Computed values

Compound; Space group; Case; Method; Result
hexagonal W-Pt compound WPt₅; P-62m; P = 4.5 GPa; r2SCAN; density of states within about 0.2 eV of the Fermi energy 1.017 states/eV per atom
tetragonal Sr₂TiRuO₆ (strontium titanium ruthenium oxide); I4/m; P = 20 GPa; r2SCAN; "density of states within about 0.2 eV of the Fermi energy 0.192 states/eV per atom; DOS spin polarization near E_F -99.99 %; largest single-site spin moment (m_max) 1.206 Bohr magnetons"
LaPtNiZn; R3m; -; PBEsol; "density of states within about 0.2 eV of the Fermi energy 0.485 states/eV per atom; mean Fermi velocity ⟨v_F⟩ 4.370 10⁵ m/s"
Nb₂GaC MAX phase; P6₃/mmc; +1.5% biaxial strain in (0001), no Poisson relaxation; LDA; density of states within about 0.2 eV of the Fermi energy 0.456 states/eV per atom
tetragonal Hf-W-Pd compound Hf₂WPd; P4/mmm; -; BEEF-vdW; "density of states within about 0.2 eV of the Fermi energy 0.688 states/eV per atom; mean Fermi velocity ⟨v_F⟩ 4.355 10⁵ m/s; G_H 60.88 GPa; isotropic Young's modulus in the Voigt–Reuss–Hill (VRH) scheme 161.9 GPa; c11 235.4 GPa; c12 135.2 GPa"
tetragonal Ca-Zn-Bi compound CaZnBi; I4/mmm; -; LDA (VWN); density of states within about 0.2 eV of the Fermi energy 0.309 states/eV per atom
tetragonal Nb₂Ti₂GeSi; P4mm; -; r2SCAN+SOC; density of states within about 0.2 eV of the Fermi energy 0.590 states/eV per atom
orthorhombic Mn-Ni-Ir-Sn compound MnNiIrSn; Pmmm; -; MS-B86bl; "density of states within about 0.2 eV of the Fermi energy 0.394 states/eV per atom; mean Fermi velocity ⟨v_F⟩ 4.952 10⁵ m/s; DOS spin polarization near E_F -13.73 %; largest single-site spin moment (m_max) 3.746 Bohr magnetons"
rhombohedral CsRhF₆ (cesium rhodium fluoride); R-3; -; GAM; "density of states within about 0.2 eV of the Fermi energy 0.943 states/eV per atom; DOS spin polarization near E_F -100 %; largest single-site spin moment (m_max) 1.199 Bohr magnetons"
trigonal TaReS₃Se; P3m1; -; SCAN+rVV10; density of states within about 0.2 eV of the Fermi energy 0.630 states/eV per atom
orthorhombic Pt-Al compound PtAl₇; Fmmm; -; PBEsol; density of states within about 0.2 eV of the Fermi energy 0.333 states/eV per atom
orthorhombic Y-Rh-Au-Ag compound YRhAuAg; Pmmm; -; PBEsol; "density of states within about 0.2 eV of the Fermi energy 0.111 states/eV per atom; G_H 55.16 GPa; isotropic Young's modulus in the Voigt–Reuss–Hill (VRH) scheme 146.0 GPa; direction-averaged Drude plasma frequency 3.253 eV; orientationally averaged ρλ figure of merit 39.19 10⁻¹⁶ Ω m²; Voigt-Reuss-Hill Poisson ratio ν_VRH 0.323"
trigonal TaNbTi₂C₂ (tantalum niobium titanium carbide); P3m1; -; LDA; density of states within about 0.2 eV of the Fermi energy 0.996 states/eV per atom
cubic Ca-Pd-Au compound Ca₂PdAu; Fm-3m; -; TPSS; "density of states within about 0.2 eV of the Fermi energy 0.461 states/eV per atom; mean Fermi velocity ⟨v_F⟩ 6.828 10⁵ m/s"
orthorhombic Sc₂SnTe₄ (scandium tin telluride); Cmmm; -; HSE06; density of states within about 0.2 eV of the Fermi energy 0.261 states/eV per atom
hexagonal Sr-Pt-Zn compound SrPtZn; P-6m2; -; r2SCAN; "density of states within about 0.2 eV of the Fermi energy 0.370 states/eV per atom; direction-averaged Drude plasma frequency 4.946 eV; free-carrier plasma energy in the ab plane 5.432 eV; unscreened plasma frequency along c 3.793 eV; orientationally averaged ρλ figure of merit 16.85 10⁻¹⁶ Ω m²; ρλ perpendicular to the c-axis 14.63 10⁻¹⁶ Ω m²"
tetragonal ZrRuN (zirconium ruthenium nitride); P4/nmm; -; r2SCAN-L; density of states within about 0.2 eV of the Fermi energy 0.698 states/eV per atom
orthorhombic Mo-Cu compound MoCu; Pmma; -; HSE06; "density of states within about 0.2 eV of the Fermi energy 0.515 states/eV per atom; mean Fermi velocity ⟨v_F⟩ 5.142 10⁵ m/s"
tetragonal Mn-Co-Zn compound Mn₂CoZn; P4mm; -1.5% (100) biaxial strain; rev-vdW-DF2; "density of states within about 0.2 eV of the Fermi energy 1.006 states/eV per atom; mean Fermi velocity ⟨v_F⟩ 1.654 10⁵ m/s; DOS spin polarization near E_F 18.39 %; largest single-site spin moment (m_max) 3.195 Bohr magnetons"
tetragonal Pd₄Se (palladium selenide); P-42₁c; +3.6% [001] uniaxial strain, lateral dimensions fixed; LAK; density of states within about 0.2 eV of the Fermi energy 0.484 states/eV per atom
tetragonal Ca-Cu-In compound CaCu₂In; P4/mmm; -; LDA; "density of states within about 0.2 eV of the Fermi energy 0.391 states/eV per atom; mean Fermi velocity ⟨v_F⟩ 7.444 10⁵ m/s"
cubic ZrN; -; [001], [110] shear strain component = +6.75%; rSCAN; "density of states within about 0.2 eV of the Fermi energy 0.308 states/eV per atom; mean Fermi velocity ⟨v_F⟩ 10.41 10⁵ m/s; τ 8.354 GPa"
tetragonal Cd-Ir-Ag compound Cd₃Ir₂Ag; P4/mmm; -; r2SCAN; density of states within about 0.2 eV of the Fermi energy 0.328 states/eV per atom
Ru2CuAl; Fm-3m; -; GAM; "density of states within about 0.2 eV of the Fermi energy 1.346 states/eV per atom; mean Fermi velocity ⟨v_F⟩ 3.321 10⁵ m/s"